LuNaCs₂I₆ in Fm3̄m / WC (remark: doubtful) / electron effective mass m* 0.97 m0
LuKTe₂ in R3̄m / PBEsol / electron effective mass m* 0.42 m0
Al₂GaInSb₄ in Amm2 / r²SCAN / electron effective mass m* 0.07 m0
SnSrBr₆ in Fm3̄m / r²SCAN / electron effective mass m* 0.36 m0
PtSnS₄ in P3̄m1 / r²SCAN+D3(BJ) / electron effective mass m* 0.45 m0
CdCaPH in P6₃mc / PBEsol+D3(BJ)-ATM / electron effective mass m* 0.43 m0
Ga₃B₂P₅ in R3m / r²SCAN / electron effective mass m* 0.41 m0
CsPbIrH6 in P3m1 / PBEsol+SOC / electron effective mass m* 3.20 m0